| Formula | Functional | Remark | Bond dissociation energy at 0 K [eV] |
|---|---|---|---|
| the gas-phase dissociation SbCl3(NHMe2) → SbCl2(NHMe2) + Cl | r²SCAN-D4//ωB97X-D3(BJ) | not checked against measurements | 3.51 |